First-principles data

## intermetallic SrSc2In3 (space group P4/mmm), point defect Sc_In× (13-fold site), simulation box of 24 atoms
r²SCAN results
density of states within about 0.4 eV of the Fermi level: 0.823 states/eV per atom

## strontium magnesium zinc fluoride SrMgZn2F8 (space group Cmmm), (100) surface plane, film 10.1 angstroms in thickness
PET-MAD-S 1.6 (machine-learned potential) results
surface energy: 0.65 J/m²